Simulation summary

Compound  Space group  System  Method  Remark  Result
the reaction H2* → 2 H* on Si-terminated PtSi(011) (axes b < a < c) precovered with 6.3 Cl per nm²  -  1.58 nm² cell  r²SCAN+rVV10//rev-vdW-DF2  not checked against measurements; the surface itself rearranges  reaction energy (each species adsorbed separately) -0.17 eV
dissociation of adsorbed SiI3CH2CHCH2 into adsorbed CH2CHCH2 and SiI3 on Ni/Si-terminated NiSi(010) (lattice parameters b < a < c)  -  -  rev-vdW-DF2  this method missed its lab check; only an estimate, as no saddle converged  activation barrier from the adsorbed reactant 0.65 eV; energy of the transition state relative to the gas-phase reactant -1.71 eV
amorphous InGaZnO4 (cooled at 270 K/ps)  -  Ga atom (neighbours O at 1.78, 1.83 and 1.88 Å; H at 2.08 Å; nearest metal In at 2.72 Å; 2.08 Å from the defect) at an O vacancy holding one H (charge 0; as H on metal; the missing O was bonded to 2 In and 1 Ga; nearest metals In at 2.0 Å, In at 2.1 Å, Ga at 2.2 Å, Ga at 3.4 Å and In at 3.5 Å)  LAK on r²SCAN geometries  not checked against measurements; a learned potential made the glass; the structure isn't a minimum in HSE06; the isotropic part lacks core polarization; this form is never the stable one in HSE06  isotropic ⁶⁹Ga hyperfine coupling 456 MHz; principal ⁶⁹Ga hyperfine value (smallest in size) 415 MHz; principal ⁶⁹Ga hyperfine value (middle in size) 421 MHz; principal ⁶⁹Ga hyperfine value (largest in size) 533 MHz
SiO2(101) surface (α-cristobalite) bearing 4.9 OH/nm² as single silanols  -  reaction O-Y(MeCp)2* + O3 → O-Y(MeCp)(MeCpO3)* (oxidant's insertion; following O-H* + Y(MeCp)3 → O-Y(MeCp)2* + MeCpH; the grafted Y is bonded to one O and one OH of the surface), 1.63 nm² simulation cell  transition-state theory on r²SCAN+rVV10  not checked against measurements; an electron probably moves on adsorption; its electronic state is in doubt; one determinant describes ozone poorly; the surface has already gained unpaired spins  log10 of the rate constant of crossing the barrier in s⁻¹ (from the adsorbed state, 100 °C) 8.1; log10 of the rate constant of crossing the barrier in s⁻¹ (from the adsorbed state, 200 °C) 8.8; log10 of the rate constant of crossing the barrier in s⁻¹ (from the adsorbed state, 300 °C) 9.2; log10 of the rate constant of crossing the barrier in s⁻¹ (from the adsorbed state, 400 °C) 9.5
the gas-phase protolysis W(NH2)Cl5 + NH3 → W(NH2)2Cl4 + HCl  -  -  PW6B95-D3(BJ)//ωB97X-D3(BJ)  the same calculation in ωB97M-V missed its lab check on transition metals' reaction enthalpies  reaction enthalpy at 298 K -0.9 kJ/mol
Al3 Pd2  P-3m1  N(i)–V(Al) center, vacancy on the 2d Al site, in a hole beside the vacant site  r2SCAN meta-GGA  another form may be the real one; only metastable, as the same atoms are lower as a pair; another form has nearly the same energy  relaxation volume (180-site supercell) 3.4 Å³; distance from the defect atom to the nearest Al atom 1.87 Å; distance from the N defect atom to the center of the vacant site 2.07 Å; Bader charge of the N defect atom -2.10 e
rearranged form of fluorinated wurtzite ZnO(10-10), with F  -  recoil ejection of F from the surface, F knocked outward at 0° to the surface normal, starting 1.93 Å below the highest atom, 3 F-Zn bonds to the substrate, 1.34 nm² supercell at 0 K  HSE06 on r²SCAN geometries  not checked against measurements  frozen-atom removal energy (to take neutral F far away with every atom frozen) 6.08 eV
the aqueous cleavage of the Sc-O bond of Sc(OH)F(H2O)-OSc(OH)2(H2O) (a cluster model of Sc2O3) by water  -  3 further explicit waters, in pure water, hydrolysis  ωB97M-V/C-PCM//B3LYP-D4  this method missed its lab check; includes the metal's uptake of water; the metal may hold too few waters; forms with a further bridge, which can be much lower, were left out  Gibbs energy of the reactant complex relative to the separated reactants (25 °C) -108.2 kJ/mol; Gibbs energy of the transition state relative to the separated reactants (Sc-O breaks, 25 °C) -66.6 kJ/mol; Gibbs energy of the product complex relative to the separated reactants (25 °C) -82.4 kJ/mol